NbSe2Br2 (C2/m, no. 12), ultrathin sheet, number of layers: 1 by DFT-LDA -> calculated minimum direct band gap 1.173 eV
ordered In0.5Al0.5Se (R3m, no. 160), neutral O interstitial, supercell of 28 atoms by DFT (PBEsol) -> largest displacement of a host atom 2.136 Å
CsCaInBr6 (P312), K substituting for Cs, 1 in 6 by HSE06 hybrid DFT -> calculated widest band gap in the vicinity of the Fermi level 4.079 eV, calculated energy gap between occupied and unoccupied states 4.079 eV
Al2In2N3As (Pm, no. 6), neutral Al on the In site (site 2 of 4), vs. pure elements, 32 atoms/cell by BLYP (remark: doubtful: it includes the strain energy of another functional's geometry) -> E_f -3.08 eV